DFT results

Crystal; Symmetry; Case; Theory; Remark; Result
T′-lanthanum cuprate(100) slab; No. 139; 6.0 Å film; DFT (PBEsol); doubtful; near-Fermi-level density of states (DOS, window half-width ≈ 0.2 eV) 0.255 states/eV per atom
CuCdGe; No. 46; -; DFT (PBEsol); -; near-Fermi-level density of states (DOS, window half-width ≈ 0.2 eV) 0.323 states/eV per atom
Mo2Ti2CN; No. 119; -; DFT (PBE); -; "near-Fermi-level density of states (DOS, window half-width ≈ 0.2 eV) 0.823 states/eV per atom; G_Hill 89.78 GPa; VRH Young's modulus 232.9 GPa; c11 417.4 GPa; c12 132.8 GPa; c13 121.7 GPa"
alpha-Ti; P63/mmc; -; DFT (PBE); -; "near-Fermi-level density of states (DOS, window half-width ≈ 0.2 eV) 1.093 states/eV per atom; ⟨vF⟩ 2.715 10⁵ m/s"
Si2C; C2221; (010) surface, 3.7 Å film; BLYP; -; near-Fermi-level density of states (DOS, window half-width ≈ 0.2 eV) 0.408 states/eV per atom
vanadium dioxide; -; (100)-oriented film, about 11 Å thick, with S for the outermost O; DFT (PBEsol); -; "near-Fermi-level density of states (DOS, window half-width ≈ 0.2 eV) 0.487 states/eV per atom; spin polarization around the Fermi energy 69.96 %; maximum local spin moment 1.233 μB"
SnNiAg2(100) slab; No. 31; 9.1 Å film; PW91; doubtful; near-Fermi-level density of states (DOS, window half-width ≈ 0.2 eV) 0.552 states/eV per atom
TiRu(110) slab; No. 221; 10.7 Å film; DFT (PBEsol); -; near-Fermi-level density of states (DOS, window half-width ≈ 0.2 eV) 0.661 states/eV per atom
Al5Cu3Ru2; No. 12; -; DFT (PBEsol); -; near-Fermi-level density of states (DOS, window half-width ≈ 0.2 eV) 0.379 states/eV per atom
cobalt tetraboride(010) slab; No. 58; 10.6 Å film; DFT (PBE); -; near-Fermi-level density of states (DOS, window half-width ≈ 0.2 eV) 0.395 states/eV per atom
copper indium oxide(11-20) slab; No. 156; 5.1 Å film; DFT (PBEsol); -; near-Fermi-level density of states (DOS, window half-width ≈ 0.2 eV) 0.554 states/eV per atom
NiCoSi4(11-20) slab; No. 166; 3.8 Å film; DFT (PBEsol); -; near-Fermi-level density of states (DOS, window half-width ≈ 0.2 eV) 0.500 states/eV per atom
PdNiGe2; Pmn21; -; RPBE; -; near-Fermi-level density of states (DOS, window half-width ≈ 0.2 eV) 0.305 states/eV per atom
millerite (NiS); R3m; (11-20) surface, 18.8 Å film; r2SCAN meta-GGA; -; near-Fermi-level density of states (DOS, window half-width ≈ 0.2 eV) 0.368 states/eV per atom
Al3NiCoAg(11-20) slab; No. 156; 4.2 Å film; r2SCAN meta-GGA; -; near-Fermi-level density of states (DOS, window half-width ≈ 0.2 eV) 0.794 states/eV per atom
Al2NiRu; -; (110)-oriented film, about 10 Å thick, with Ge for the outermost Al; DFT (PBE); -; near-Fermi-level density of states (DOS, window half-width ≈ 0.2 eV) 0.352 states/eV per atom
FeTiB2; No. 31; -; r2SCAN meta-GGA; not the ground state; "near-Fermi-level density of states (DOS, window half-width ≈ 0.2 eV) 0.342 states/eV per atom; spin polarization around the Fermi energy 20.96 %; maximum local spin moment 2.095 μB"
MoRuSi; F-43m; (110) surface, 10.2 Å film; DFT-LDA; -; near-Fermi-level density of states (DOS, window half-width ≈ 0.2 eV) 0.679 states/eV per atom
rhombohedral antimony(0001) slab; -; 7.4 Å film; PW91+SOC; doubtful; near-Fermi-level density of states (DOS, window half-width ≈ 0.2 eV) 0.100 states/eV per atom
CsCl-type ruthenium aluminide(110) slab; -; 12.5 Å film; DFT (PBE); -; near-Fermi-level density of states (DOS, window half-width ≈ 0.2 eV) 0.887 states/eV per atom
ReTe2; Pa-3; (001) surface, 9.8 Å film; optB88-vdW; -; near-Fermi-level density of states (DOS, window half-width ≈ 0.2 eV) 0.542 states/eV per atom
strontium(001) slab; No. 229; 16.3 Å film; r2SCAN meta-GGA; doubtful; near-Fermi-level density of states (DOS, window half-width ≈ 0.2 eV) 1.690 states/eV per atom
WGe; No. 198; -; r2SCAN meta-GGA; -; near-Fermi-level density of states (DOS, window half-width ≈ 0.2 eV) 0.577 states/eV per atom
CoAg2Cu; P4mm; -; DFT (PBEsol); -; "near-Fermi-level density of states (DOS, window half-width ≈ 0.2 eV) 0.852 states/eV per atom; ⟨vF⟩ 2.936 10⁵ m/s; spin polarization around the Fermi energy -70.88 %; maximum local spin moment 1.727 μB"